Calculated properties

| Crystal | Case | Theory | Remark | Change of the top interface's conduction-band barrier relative to the unmodified interface [eV] |
|---|---|---|---|---|
| short-circuited Pt(111)/wurtzite Al0.67Sc0.33N(0001)/Pt(111) capacitor | 8-cation-plane film, zigzag-chain ordered alloy, fcc Pt electrodes strained in-plane to match the film, sharp interfaces, single domain, Nb monolayer in place of the interfacial Pt plane of the top electrode, P directed away from the top interface | RPBE on r2SCAN+rVV10 geometries | not checked against measurements; an electrode reconstructed | -0.94 |
| ferroelectric Pca2_1 Hf0.5Zr0.5O2(001) film sandwiched between W(110) electrodes under short-circuit conditions | 8-cation-layer film, cation-ordered, strained bcc W electrodes matching the film, abrupt single domain, cubic fluorite taken as zero polarization, Pt in place of W in the top electrode's first plane, the top interface at the head of P | TASK on r2SCAN+rVV10 geometries | not checked against measurements; an electrode reconstructed | 1.19 |
| ferroelectric Pca2_1 Hf0.5Zr0.5O2(111) film sandwiched between Ru(0001) electrodes under short-circuit conditions | film of 6 cation layers, cation-ordered alloy, lattice-matched hcp Ru, sharp interfaces and one domain, cubic fluorite as the P = 0 reference, first metal plane of the top electrode made of W, P up, toward the top interface | TASK on r2SCAN+rVV10 geometries | not checked against measurements; the film became distorted at an interface | -0.88 |